First-principles data

The reaction O-H* + MoCl5 → O-MoCl4* + HCl at a full inhibitor layer of bis(dimethylamino)dimethylsilane (bound by SiMe2(NMe2)2 + H* → SiC4H12N* + C2H7N; 1.8 per nm²) on amorphous Al2O3 with 7.2 OH per nm² (1.11 nm² cell) was studied in HSE06-D3(BJ)//r2SCAN+rVV10 (remark: not checked against measurements; its electronic state is in doubt; one patch of a glass that a learned potential made; the slab has a lower form; the top may be a constrained point on the way into the layer), where its ETS relative to the separated reactants equals -0.50 eV and its inhibitor-induced shift in transition-state energy (inhibited minus uninhibited surface, each at its best site) equals 0.95 eV.
An O atom (bonded to 1 In and 3 Zn; 3.27 Å from the defect) at an O vacancy (charge +2; the missing O was bonded to 3 In and 1 Zn; nearest metals Zn at 1.7 Å, In at 2.6 Å, In at 2.7 Å, In at 2.8 Å and Zn at 3.2 Å) in non-crystalline In-Zn oxide of metal composition In:Zn = 1:3 was studied in HSE06 on r2SCAN geometries (remark: such values missed their lab check; a learned potential made the glass; includes a lasting rearrangement of the glass), where its ¹⁷O NMR quadrupolar coupling parameter C_Q equals -2.71 MHz.
A C atom (in C10H24MoN3; bonded to 3 H and C; one of 6 alike) of the adsorbed product of the step N-H* + Mo(NtBu)2(NMe2)2 → N-Mo(NtBu)2(NMe2)* + HNMe2 on NH2/NH-terminated β-Si3N4(0001) with 6.0 NH2 nm⁻² and 6.0 NH nm⁻² (θ = 0.67 nm⁻²) was studied in r2SCAN+rVV10 (remark: the product may have lower forms), where its interatomic distance between bonded C and H atoms equals 1.09 angstrom, its r(C-C) equals 1.53 angstrom and its vertical offset Δz from the highest non-H atom of the pre-adsorption surface equals 4.7 angstrom.
Within PBE0-D3(BJ)//ωB97X-D3(BJ), the gas-phase dissociation BCl2(OPh) → BCl2 + OPh (remark: not checked against measurements) is found to have a 0 K bond dissociation energy of 4.74 eV.
Within r2SCAN+rVV10, the band of the skeletal bend at N bonded to two C and two Ru (mixed with the rock of CH3 bonded to N; symmetric Ru-N stretch of N bonded to two C and two Ru; the highest in wavenumber of 3 such; one mode per cell) at the reacting site before the step NMe2* + H* → HNMe2 (earlier: HNMe2 dissociates at a bond to H) on uncovered (0001) face of ruthenium (1.0 nm² surface cell) (remark: not checked against measurements) is found to have an infrared band strength per cell for out-of-plane polarisation of 0.3 km/mol.
Within RPBE//r2SCAN+rVV10, the reaction BH2* → BH* + H* (decomposition of an adsorbed fragment; the group's H moves to a surface Ge atom that is three or more bonds from its site, and its B atom bonds to a surface Ge atom that is bonded to its site) at the two atoms of one dimer (Ge-BH2 and Ge-H) on (001)-(2×1) surface of Si with a Ge surface layer one atom thick, clean away from the reaction site (2.36 nm² supercell) (remark: r2SCAN+rVV10 missed its lab check on barriers; the surface rearranged as it relaxed) is found to have a ΔE‡ of 1.73 eV and a reverse reaction barrier of 1.08 eV.
NH2N on the mixed hafnium/nitrogen-terminated HfN (100) surface was studied in rev-vdW-DF2, where its shortest interfacial N–Hf bond, adsorbate N to surface Hf equals 2.14 angstrom, its internal N-N bond length of the adsorbate equals 1.43 angstrom and its longest N–H bond in the adsorbed species equals 1.04 angstrom.
Within transition-state theory on rev-vdW-DF2//r2SCAN+rVV10, the reaction MoCl5 → MoCl4* + Cl* at a full inhibitor layer of aniline (bound by aniline + OH* → C6H6N* + H2O; 4.2 per nm²) on amorphous HfO2 with 6.7 OH/nm² (lateral cell area 1.19 nm², under 10 Pa of gas) (remark: not checked against measurements; a surface atom is drawn up, over an unknown barrier; an unconfirmed saddle; one patch of a glass that a learned potential made; the adsorbed precursor is ionized, so this holds only at about one per cell; the product can fall back, so it assumes a further step that takes 1 s; with estimated vibrations) is found to have a log10 of the site-normalised net rate (s⁻¹) at 250 °C, parallel reactions not considered of -17.9, a log10 of the site-normalised net rate (s⁻¹) at 400 °C, parallel reactions not considered of -17.0 and a log10 of the site-normalised net rate (s⁻¹) at 550 °C, parallel reactions not considered of -16.4.
wurtzite GaN with Nd on 25% of the cation sites (stress-free, one quasi-random Ga36Nd12N48 cell, single domain) was studied in DFT-LDA (remark: not checked against measurements), where its stress-form piezoelectric constant (e33) equals 1.30 C m⁻², its stress-form piezoelectric constant (e31) equals -0.70 C m⁻², its stress-form piezoelectric constant (e15) equals -0.44 C m⁻² and its effective thin-film piezoelectric coefficient e31,f equals -1.27 C m⁻².
Within r2SCAN+rVV10, a single Mo adatom on a 1-ML pseudomorphic Au overlayer on W(110) (remark: not checked against measurements; the added element's arrangement is assumed) is found to have a surface migration energy by the hopping mechanism, easiest direction of 0.312 eV and a surface exchange barrier of 0.597 eV.
Within r2SCAN+rVV10, a Mg atom (bonded to 4 C, and to 3 Ir of the surface) of intact adsorbed MgCp2 on uncovered (111) face of iridium (θ = 0.98 nm⁻²) (remark: partly dissociated, with a bond stretched by over 18%) is found to have a Mg-C bond length (min) of 2.43 angstrom, a max. Mg-C bond distance of 2.56 angstrom, a minimum Mg–Ir bond distance to the substrate of 2.70 angstrom, a d_max(Mg–Ir_surf) of 3.21 angstrom and a vertical offset Δz from the highest non-H atom of the pre-adsorption surface of 2.3 angstrom.
the reaction Ta((CH3)3CN)* → TaN* + CH3C(CH3)CH3* on N-terminated ε-TaN(10-11) was studied in harmonic transition-state theory on rev-vdW-DF2 (remark: this method missed its lab check on barriers; a lower path, on which other bonds change too, may exist; the barrier may be too low, as DFT didn't follow the whole path), where its log₁₀ of the forward rate constant kf (s⁻¹) at 200 °C equals 0.9, its log₁₀ of the forward rate constant kf (s⁻¹) at 300 °C equals 3.1, its log₁₀ of the forward rate constant kf (s⁻¹) at 400 °C equals 4.6 and its log10 of the reverse reaction rate per site in s⁻¹ at unit coverages and 300 °C equals -3.7.